Computed values

BaAg₂TiSe₄ (I222, orthorhombic), under biaxial strain of -1% in the (001) plane; PET-MAD-S 1.6 (machine-learned potential); atomic volume: 26.9 A^3/atom
In₂GaAlO₆ (R3, rhombohedral); PBE (remark: without LO-TO splitting); highest-frequency Γ mode without LO–TO splitting: 629 cm-1
magnesium metagermanate (Cm, monoclinic); PBE; B_0: 107 GPa; vs measured: MgGeO3 (ilmenite, R-3): bulk modulus 195 GPa (diamond-anvil powder XRD)
GaAlB₂N₄ (P1, triclinic), 58% unlike-species pairs, P1 ordering; PBE (remark: doubtful: it includes the strain energy of another functional's geometry); ΔH_f: -0.72 eV atom⁻¹
Y₂Ta₂O₉ (C2/m, monoclinic); PBEsol; ΔH_f: -2.90 eV atom⁻¹
titanium(III) oxychloride, isolated sheet; HSE06 (remark: doubtful: this k-mesh is coarse for a metal); workfunction: 5.00 eV
Na₄MnN₂S (P4/mmm, tetragonal); MACE-MPA-0 (machine-learned potential); C11: 121.8 GPa; C12: 32.05 GPa; C13: 7.35 GPa; C33: 45.79 GPa; C44: -45.60 GPa
rutile titanium dioxide; PBE; B_0: 208 GPa; vs measured: bulk modulus 210 GPa (rutile)
Pb₅GeSi₂ (Cm, monoclinic), fixed Sn₅GeSi₂ cell; PBE; DOS within ~0.2 eV of E_F: 0.161 states/eV per atom
Mn₂VSbSe₅, isolated sheet; HSE06; largest on-site spin moment: 4.487 Bohr magnetons
InF3 (P-3m1); PBEsol (remark: doubtful); calculated minimum direct energy gap: 3.562 eV; vs measured: InF3 (R-3c): band gap 8.2 eV
NaAgIBr (R3m, rhombohedral); PBE; calculated minimum direct energy gap: 1.838 eV